Simulation summary

Compound; Space group; Case; Functional; Result; measured
ScAlN2; P-4m2; +2% biaxial strain parallel to (001), zero out-of-plane strain; evGW0@r2SCAN; computed direct band gap 4.524 eV; -
SnInAsSe; P3m1; -; HSE06+D3(BJ); computed direct band gap 0.641 eV; -
In2Al2P3As; P3m1; in the Ga2Al2P3As lattice; HISS; computed direct band gap 2.544 eV; -
Ga3Al2P5; I-4m2; -; mTASK; computed direct band gap 2.748 eV; -
BaMgPH; P63mc; -1% biaxial strain in the (0001) plane; DD-RSH-CAM; computed direct band gap 2.706 eV; -
Pb2CdSnTe4; R3m; -1% uniaxial strain along [0001]; TASK; computed direct band gap 1.347 eV; -
Rb4HClBr2; P2/m; uniaxial strain ε = -3% along [001]; HSE06 hybrid DFT; "computed direct band gap 4.719 eV; E_strained − E_unstrained 1.646 meV per atom; uniaxial stress σ (positive in tension) -0.453 GPa"; -
RhBr3; C2/m; -; HSE06+D3; computed direct band gap 2.811 eV; -
silicon(IV) selenide (SiSe2); Ibam; -; HSE06 hybrid DFT; computed direct band gap 2.540 eV; -
RbNa2H3; Immm; -; HSE06 hybrid DFT; "computed direct band gap 4.163 eV; directionally averaged hole effective mass (harmonic mean) 1.678 m0"; -
alpha-cristobalite-like CO2; P41212; -; DFT (PBEsol); computed direct band gap 6.761 eV; -
Sr2OPo; P4/nmm; -; HSE06 hybrid DFT; computed direct band gap 2.638 eV; -
NaRbSe; P4/nmm; -; DD-r2SCANH; computed direct band gap 3.152 eV; -
InGa2P3; I-4m2; -; HSEsol; computed direct band gap 1.987 eV; -
Ge2BiSbSe5; Cm; -; MGGAC; computed direct band gap 0.586 eV; -
TiSi4C5; I-4; biaxially strained by +1.2% in the (001) plane; HSE06 hybrid DFT; computed direct band gap 2.866 eV; -
Sc2GeMoO8; I-4; -; HSE06 hybrid DFT; "computed direct band gap 4.022 eV; directionally averaged hole effective mass (harmonic mean) 2.710 m0"; -
Ga4PAs2Sb; P-42m; -; HSE06 hybrid DFT; "computed direct band gap 0.921 eV; directionally averaged hole effective mass (harmonic mean) 0.145 m0"; -
Ba3SrNb2O9; P-3m1; +2.4% biaxial strain in the (0001) plane, other dimensions held; M08-SO; computed direct band gap 7.318 eV; -
SrGaAlS4; P4/nbm; -; DFT (PBEsol); computed direct band gap 2.784 eV; -
AlIn3P2AsSb; P1; uniaxial strain ε = +2% along [010]; TASK; computed direct band gap 1.461 eV; -
Ga2Si2O7; C2/m; -; mBJ; computed direct band gap 6.067 eV; -
boron monoarsenide (BAs); R-3m; -; HSE06 hybrid DFT; computed direct band gap 2.870 eV; BAs (F-43m): smallest direct gap = 4.12 eV (298 K, ellipsometry)
rhombohedral lanthanum aluminium oxide; R-3c; uniaxially strained by +2.4% along [1-100], zero transverse strain; rMGGAC; computed direct band gap 4.342 eV; unstrained LaAlO3 (perovskite, R-3c): band gap = 5.6 eV
Ca3Al2Se6; R3; -; DFT (PBEsol); computed direct band gap 1.614 eV; -
Sr6Te2S3Se; C2; -; PBE0-1/3; computed direct band gap 4.407 eV; -
NaAgF2; P21/m; uniaxially strained by +2% along [100], zero transverse strain; LMBJ; computed direct band gap 4.103 eV; -
zirconium chloride (ZrCl4); I-42m; -; PBEsol0; computed direct band gap 6.656 eV; -
beryllium telluride (BeTe); P-3m1; -; HSE06+D3; computed direct band gap 3.460 eV; BeTe (F-43m): smallest direct gap = 4.1 eV (298 K)
CsGaAsH; P3m1; in the CsGaPH lattice; HSE06 hybrid DFT; computed direct band gap 2.083 eV; -
trirutile zinc tantalate; -; -; HSE06 hybrid DFT; computed direct band gap 4.511 eV; ZnTa2O6 (Pbcn): band gap = 4.36 eV
Mg2Hg3Zn3Te8; P3m1; -; B1WC; computed direct band gap 0.966 eV; -